Within PET-OMat-S (machine-learned potential), Ag2In (I41/amd) is found to have an E_f of 0.0 eV/atom.